We ran r2SCAN+rVV10 on the (010) surface of monoclinic CoRhO4H2 (No. 8) (treated as non-magnetic) and found that its surface energy γ is 2.39 J/m².

When the (110) surface of ThRh3 (Pm-3m) is calculated with r2SCAN+rVV10, the surface energy γ is 2.23 J/m².

We ran DFT (r2SCAN) on the (114) surface of tetragonal La2CaS3F2 (No. 139) and found that its surface energy γ is 0.74 J/m².

When the (021) surface of orthorhombic YbCs2I2Br2 (No. 65) is calculated with r2SCAN+rVV10 (remark: may be polar), the surface energy γ is 0.48 J/m².

We ran DFT (r2SCAN) on the (105) surface of orthorhombic Be4Hf3H (No. 44) and found that its surface energy γ is 2.18 J/m².

When the (111) surface of cubic ZnIrLi2 (No. 216) is calculated with DFT (r2SCAN), the surface energy γ is 0.96 J/m².

We ran DFT (r2SCAN) on the (0001) surface of geikielite (TiMgO3) and found that its surface energy γ is 1.21 J/m².

We ran r2SCAN+rVV10 on the (110) surface of tetragonal SrN2 (No. 139) and found that its surface energy γ is 0.59 J/m².